Computed values

compound; case; functional; shortest non-bonded adsorbate S to surface H distance [Å]; largest-magnitude change in S-H bond length on adsorption (signed) [Å]
H2S adsorbed on Si(110), with one H on each top Si atom; coverage 0.80 per nm², intact; r2SCAN+rVV10; 2.99; 0.001